Formula	Space group	Theory	Speed of sound (shear waves, polycrystal) [km s⁻¹]	Debye temperature (elastic) [K]
francium copper silver antimonide Fr3Cu2AgSb2	C2/m	DFT-PBEsol	0.939	95.86
potassium rubidium lithium telluride K3RbLi4Te4	I4mm	PET-OMat-S (machine-learned potential)	1.898	199.3